Simulation summary

Task: estimate the HSE06 on r²SCAN geometries result for a Ga atom (bonded to 4 O; 3.43 Å from the defect) at interstitial H (charge -1; as H on metal; nearest metals Ga at 1.5 Å, Ga at 2.5 Å, Zn at 2.8 Å, Ga at 3.3 Å and Ga at 3.4 Å) in low-density a-InGaZnO4 (ρ = 5.53 g/cm³) (remark: such values missed their lab check; a learned potential made the glass; usually not the lowest form at this charge; includes a lasting rearrangement of the glass).
Answer: ⁷¹Ga QCC (C_Q) 16.3 MHz

Q: What does HSE06 on r²SCAN geometries give for a Ga atom (bonded to 5 O; 2.97 Å from the defect) at interstitial H (charge +1; as a hydroxyl; nearest metals In at 2.5 Å, Zn at 2.5 Å, Zn at 2.5 Å, Ga at 2.7 Å and Ga at 3.0 Å) in amorphous indium gallium zinc oxide with an atomic ratio of In:Ga:Zn = 3:1:2 (remark: such values missed their lab check; a learned potential made the glass; the sign means little, as η is near 1)?
A: The ⁷¹Ga QCC (C_Q) is 9.5 MHz.

Task: estimate the r²SCAN with semicore states result for a Ga atom (bonded to 4 O at 1.82 to 1.90 Å) in amorphous Ga2O3 (defect-free, quenched sample 2) (remark: such values missed their lab check; a learned potential made the glass; the sign means little, as η is near 1).
Answer: ⁷¹Ga QCC (C_Q) -9.3 MHz

Task: estimate the r²SCAN result for a Ga atom (bonded to 4 O; 2.58 Å from the defect) at interstitial H (charge +1; as a hydroxyl; nearest metals Zn at 2.2 Å, Zn at 2.4 Å, Zn at 2.4 Å, Ga at 2.6 Å and Zn at 2.8 Å) in amorphous indium gallium zinc oxide with an atomic ratio of In:Ga:Zn = 1:3:6 (remark: such values missed their lab check; a learned potential made the glass; includes a lasting rearrangement of the glass).
Answer: ⁷¹Ga QCC (C_Q) -15.8 MHz and ηQ 0.79

Q: What does HSE06 on r²SCAN geometries give for a Ga atom (bonded to 5 O; 2.84 Å from the defect) at interstitial H (charge -1; as H on metal; nearest metals In at 1.8 Å, In at 2.0 Å, Ga at 2.8 Å, In at 3.0 Å and In at 3.6 Å) in amorphous In-Ga oxide (In:Ga = 1:2) (remark: such values missed their lab check; a learned potential made the glass; usually not the lowest form at this charge; includes a lasting rearrangement of the glass; the sign means little, as η is near 1)?
A: The ⁷¹Ga QCC (C_Q) is 17.3 MHz.

Q: What does LAK on r²SCAN geometries give for a Ga atom (bonded to 4 O; 3.20 Å from the defect) at interstitial H (charge -1; as H on metal; nearest metals In at 1.7 Å, Zn at 2.8 Å, In at 3.1 Å, Ga at 3.2 Å and Ga at 3.2 Å) in amorphous indium gallium zinc oxide with an atomic ratio of In:Ga:Zn = 3:2:1 (remark: such values missed their lab check; a learned potential made the glass; usually not the lowest form at this charge)?
A: The ⁷¹Ga QCC (C_Q) is 16.2 MHz.

Task: estimate the LAK on r²SCAN geometries result for a Ga atom (bonded to 4 O; 3.79 Å from the defect) at an O vacancy holding two H (charge 0; as two H on metals; the missing O was bonded to 2 Ga and 1 Zn; nearest metals Ga at 1.8 Å, Zn at 1.9 Å, Ga at 2.2 Å, Zn at 3.2 Å and Ga at 3.2 Å) in amorphous Ga-Zn mixed oxide with a molar Ga-to-Zn ratio of 1:1 (remark: such values missed their lab check; a learned potential made the glass).
Answer: ⁷¹Ga QCC (C_Q) 5.6 MHz

Q: What does HSE06 on r²SCAN geometries give for a Ga atom (bonded to 5 O; to 4 O without the defect; 2.21 Å from the defect) at an O vacancy holding one H (charge -1; as H on metal; the missing O was bonded to 2 Ga and 1 Zn; nearest metals Ga at 1.4 Å, Zn at 1.5 Å, Ga at 2.1 Å, Zn at 3.1 Å and Ga at 3.3 Å) in amorphous Ga-Zn mixed oxide with a molar Ga-to-Zn ratio of 2:1 (remark: such values missed their lab check; a learned potential made the glass; metals trap two of the electrons, and in HSE06 such forms are almost never as stable as charge +1)?
A: The ⁷¹Ga QCC (C_Q) is -17.1 MHz.

Task: estimate the LAK on r²SCAN geometries result for a Ga atom (bonded to 5 O at 1.86 to 2.06 Å) (the 2nd highest in coupling of 3 such) in amorphous indium gallium zinc oxide with an atomic ratio of In:Ga:Zn = 2:2:1 (undefected host, quenched structure no. 5) (remark: such values missed their lab check; a learned potential made the glass).
Answer: ⁷¹Ga QCC (C_Q) -12.4 MHz

Q: What does r²SCAN give for a Ga atom (bonded to 4 O at 1.80 to 1.86 Å) in amorphous indium gallium zinc oxide with an atomic ratio of In:Ga:Zn = 2:1:3 (undefected host, quenched structure no. 1) (remark: such values missed their lab check; a learned potential made the glass)?
A: The ⁷¹Ga QCC (C_Q) is -10.8 MHz and the ηQ is 0.59.

Task: estimate the LAK on r²SCAN geometries result for a Ga atom (bonded to 4 O; 2.97 Å from the defect) at an O vacancy (charge +2; the missing O was bonded to 1 In and 3 Zn; nearest metals In at 1.6 Å, Zn at 2.5 Å, Zn at 2.5 Å, Zn at 2.7 Å and Ga at 3.0 Å) in amorphous indium gallium zinc oxide with an atomic ratio of In:Ga:Zn = 1:1:4 (remark: such values missed their lab check; a learned potential made the glass).
Answer: ⁷¹Ga QCC (C_Q) 9.2 MHz

Q: What does HSE06 on r²SCAN geometries give for a Ga atom (bonded to 5 O; 3.75 Å from the defect) at an O vacancy (charge +2; the missing O was bonded to 1 In, 1 Ga and 1 Zn; nearest metals Zn at 2.0 Å, Ga at 2.5 Å, In at 2.5 Å, Zn at 3.2 Å and Ga at 3.6 Å) in amorphous indium gallium zinc oxide with an atomic ratio of In:Ga:Zn = 4:2:3 (remark: such values missed their lab check; a learned potential made the glass)?
A: The ⁷¹Ga QCC (C_Q) is -17.9 MHz.